Computed values

Crystal, Case, Method, Result
gaseous O2, name: oxygen, ωB97X-D3(BJ), Hirshfeld charge on each O atom 0.00 e; Hirshfeld spin population on each O atom 1
gaseous thd⁺, "singlet, rearranged, cation of: the neutral radical of the 2,2,6,6-tetramethyl-3,5-heptanedionato ligand", ωB97X-D3(BJ), Hirshfeld charge on each O atom -0.03 e
gaseous (SiH2O)3, name: cyclotrisiloxane, ωB97X-D3(BJ), Hirshfeld charge on each O atom -0.35 e; Hirshfeld charge on each SiH2 group 0.35 e